Calculated properties

- O2Si (Fd-3m): r²SCANh calculated energy gap 6.84 eV [experiment: O2Si (phase not stated): band gap = 9.0 eV (300 K)]
- ZrPtS2Se2 (P-3m1): optB88-vdW calculated energy gap 0.00 eV
- AlGaN2 (P3m1), ε_biax = -1% in the (0001) plane: PBEsol calculated energy gap 2.88 eV
- ClILi2 (Amm2): revPBE calculated energy gap 3.72 eV
- O6Pb2TiZr (P4mm): GW (G0W0 from PBE) calculated energy gap 2.87 eV
- O3SrZr (P4mm): HSE06@PBE calculated energy gap 5.24 eV
- YAgTe2 (P-421m), +2% uniaxial strain along [110]: PBE calculated energy gap 0.82 eV
- BaPbTi2O6 (Pmm2), +1.6% biaxial strain in the (010) plane: GW (G0W0 from PBE) calculated energy gap 3.75 eV
- O4SbTa (Cmmm): MS2 calculated energy gap 0.90 eV [experiment: O4SbTa (phase not stated): band gap = 3.7 eV (powder)]
- S4Sn2WZr (P-6m2), ε_biax = +2.25% in the (0001) plane: LDA calculated energy gap 0.00 eV
- Ag3Au3Sn2 (R-3m), fixed Ag3Cu3Sn2 cell: PBE calculated energy gap 0.00 eV
- CoGe2Pd (Pmn2_1), ε_[100] = +3%, uniaxial: rSCAN calculated energy gap 0.00 eV
- mohite (Cu2S3Sn), ε_biax = -2% in the (001) plane: PBE calculated energy gap 0.00 eV
- Ge4Si3Zr (Amm2): revPBE calculated energy gap 0.00 eV
- CTa (P-6m2), fixed WC cell: PBEsol calculated energy gap 0.00 eV
- O6Si2Zr (C222), ε_biax = +1.5% in the (010) plane: PBE calculated energy gap 5.01 eV